Formula  Space group  Case  Theory  Remark  Result
monoclinic SrSb₂ (strontium antimonide)  P2₁/m, No. 11  -  r2SCAN+rVV10  -  theoretical density 5.74 g/cc; energy above the lowest-energy combination of other phases -7 meV per atom; atomization energy per atom 3.31 eV/atom; total density of states (TDOS) at E_F 0.03 per eV per atom
tetragonal UOCl₄  I4/m, No. 87  -  an independent-particle absorption spectrum (r2SCAN+D4, shifted to HSE06's gap)  by direct transitions alone, 0.19 eV above the indirect gap  photon energy at which the absorption coefficient reaches 1 μm⁻¹ 3.09 eV
tetragonal CsCuMnTe₂ (cesium copper manganese telluride)  I4̄m2, No. 119  -  r2SCAN+rVV10  -  maximum local moment m_max 4.18 μ_B; magnetisation μ_0M 0.00 T; FM stabilisation energy against the most favourable competing order -121 meV per magnetic atom
zinc-blende CuCl  F-43m  -  DD-r2SCANH with spin-orbit coupling  -  minimum direct energy gap less the fundamental gap with the dielectric-dependent hybrid DD-r²SCANH 0.00 eV
monoclinic ordered GeI₀.₅Cl₁.₅  Cm, No. 8  gap: HSE06, wavelength: 589, thickness: 500  r2SCAN with independent particles and HSE06's gap, where absorption reaches 1 per μm  -  photon energy at which the absorption coefficient reaches 1 μm⁻¹ 1.64 eV
rhombohedral Li₄CuCl₅ (lithium copper chloride)  R3m, No. 160  -  r2SCAN+rVV10  -  atomic volume 19.7 Å^3/atom
rhombohedral Li₂Mg₂In intermetallic  R3m, No. 160  -  r²SCAN  -  ΔE_f -0.21 eV/atom
cubic Li₂LaIn intermetallic  Fm3̄m, No. 225  -  r²SCAN  -  theoretical density 4.90 g/cc; energy above the lowest-energy combination of other phases -55 meV per atom; atomization energy per atom 2.78 eV/atom; total density of states (TDOS) at E_F 0.22 per eV per atom